DFT results

With PBEsol, we obtain for V2Al [Cmcm] a bulk modulus B$_{0}$ of 166 GPa.

Calculations on cubic In$_{4}$Ni$_{4}$Ru$_{3}$FeMn$_{4}$ [P$\bar{4}$3m] with MACE-MPA-0 (machine-learned potential) yield a bulk modulus B$_{0}$ of 138 GPa.

Calculations on monoclinic WZrSe$_{4}$ [P2/m] with rVV10 yield a bulk modulus B$_{0}$ of 41 GPa.

With r2SCAN, we obtain for rhombohedral Ni$_{4}$Mo [R$\bar{3}$m] a bulk modulus B$_{0}$ of 214 GPa.

Calculations on trigonal SnCu$_{2}$SrSb$_{2}$ [P$\bar{3}$m1] with HSE06 yield a bulk modulus B$_{0}$ of 52 GPa.

With rVV10, we obtain for RuF₂Cl₂ [Cmmm, no. 65] (on the lattice of RuF2Br2) a bulk modulus B$_{0}$ of 10 GPa.

Calculations on tetragonal Zn$_{2}$HgMg$_{2}$Te$_{5}$ [I$\bar{4}$m2] with PET-MAD-S 1.6 (machine-learned potential) yield a bulk modulus B$_{0}$ of 40 GPa.

Calculations on trigonal Zn$_{2}$Be$_{4}$Se$_{5}$Te [P3m1] with PET-OMat-S (machine-learned potential) yield a bulk modulus B$_{0}$ of 62 GPa.

Calculations on orthorhombic AuCaO$_{2}$ [Cmmm] (on the lattice of SrAuO2) with SevenNet-0 (machine-learned potential) yield a bulk modulus B$_{0}$ of 61 GPa.

Calculations on trigonal PtCdF$_{6}$ [P$\bar{3}$1c] with PBEsol yield a bulk modulus B$_{0}$ of 31 GPa.

Calculations on half-Heusler PbNiTi [F$\bar{4}$3m] with EAM (force field) yield a bulk modulus B$_{0}$ of 86 GPa.

With MACE-MPA-0 (machine-learned potential), we obtain for orthorhombic Ni$_{4}$La$_{2}$Mg$_{3}$Ca [C222] a bulk modulus B$_{0}$ of 57 GPa.

Calculations on trigonal Mo$_{2}$N (dimolybdenum nitride) [P$\bar{3}$1m] with MACE-MPA-0 (machine-learned potential) yield a bulk modulus B$_{0}$ of 290 GPa. In the lab, Mo2N (phase not stated) shows a bulk modulus of 301 GPa.

With r2SCAN, we obtain for Ti3Ni4 [I4/mmm] a bulk modulus B$_{0}$ of 161 GPa.

Calculations on Ge4SSe2Te [R3m] with PET-MAD-S 1.6 (machine-learned potential) yield a bulk modulus B$_{0}$ of 32 GPa.

With PET-OMat-S (machine-learned potential), we obtain for Zr12Al5GaN6 [P-62m] a bulk modulus B$_{0}$ of 128 GPa.